Calculated properties

We ran DFT (LDA) on a 2D sheet of hexagonal BN (space group P-6m2, #187) (2 layers) and found that its hole mass (harmonic mean over directions) is 1.331 m_e.
When monoclinic Al4AsPSb2 (space group Cm, #8) is calculated with revPBE+D3, the hole mass (harmonic mean over directions) is 0.232 m_e and the energy of mixing from Al2AsSb and Al2PSb in the Cm structure is 1.814 meV/atom.
When Ag4AlIn3Te8 (space group C2) is calculated with DFT (r2SCAN), the hole mass (harmonic mean over directions) is 0.197 m_e and the energy of mixing from AgInTe2 and AgAlTe2 in the I-42d structure is 2.482 meV/atom.
When a 2D sheet of trigonal MoSeTe (space group P-3m1, #164) (2 layers) is calculated with DFT (LDA) (remark: doubtful), the hole mass (harmonic mean over directions) is 0.735 m_e.
We ran PBE+D3(BJ) on monoclinic CdZn5S4Se2 (space group Cm, #8) and found that its hole mass (harmonic mean over directions) is 0.359 m_e.
We ran DFT (r2SCAN) on HfTiSn2O8 (space group Imm2) and found that its hole mass (harmonic mean over directions) is 1.708 m_e and its energy of mixing from HfTi3O8 and HfSn3O8 in the Immm structure is 24.66 meV/atom.
We ran DFT (LDA) on cubic Cu3AgCl4 (space group P-43m, #215) (remark: doubtful: the gap is so narrow that the bands may be inverted) and found that its hole mass (harmonic mean over directions) is 0.581 m_e.
When LiAg3Cl4 (space group C2/m) is calculated with DFT-PBE (remark: doubtful), the hole mass (harmonic mean over directions) is 0.993 m_e.
When monoclinic YSc3In2N6 (space group C2/m, #12) is calculated with DFT (LDA), the hole mass (harmonic mean over directions) is 0.482 m_e.
When a 2D sheet of monoclinic Hf2Sn2S3Se5 (space group Cm, #8) (1 layer) is calculated with rev-vdW-DF2, the hole mass (harmonic mean over directions) is 0.329 m_e.
When BAs (space group P3m1) is calculated with rev-vdW-DF2 (remark: doubtful), the hole mass (harmonic mean over directions) is 0.283 m_e.
We ran DFT (LDA) on orthorhombic Zn4S3Se (space group Pmm2, #25) and found that its hole mass (harmonic mean over directions) is 0.310 m_e.
When orthorhombic Cs2Pb2Cl3I3 (space group Pmmm, #47) is calculated with DFT-PBEsol, the hole mass (harmonic mean over directions) is 0.153 m_e.
When a 2D sheet of ZrSn2Se6 is calculated with DFT (r2SCAN), the hole mass (harmonic mean over directions) is 0.308 m_e.
We ran PBE+D3(BJ) on a sheet of ZrGeTe4 (space group Cmc21) (1 layer) and found that its hole mass (harmonic mean over directions) is 0.175 m_e.
When orthorhombic As2S3 (space group Pnma, #62) is calculated with DFT (LDA) (remark: doubtful), the hole mass (harmonic mean over directions) is 0.996 m_e.